DFT results

Formula & Functional & Remark & Harmonic phonon specific heat at 500 K [kJ/(kg K)] & Harmonic phonon specific heat at 600 K [kJ/(kg K)] \\
\hline
amorphous Si0.52La0.25Mg0.23O1.65 & r2SCAN+rVV10 & a learned potential made the glass & 0.679 & 0.712 \\